InAuGeSe2S2 in C2, +1.6% uniaxial strain along [100] / r²SCAN / elastic strain energy 1.497 meV per atom / uniaxial tensile stress (negative in compression) 1.206 GPa
AlB4Sb3As2 in R3m, +2.25% uniaxial strain along [11-20], other dimensions held / MACE-MPA-0 (machine-learned potential) / elastic strain energy 3.914 meV per atom / uniaxial tensile stress (negative in compression) 3.017 GPa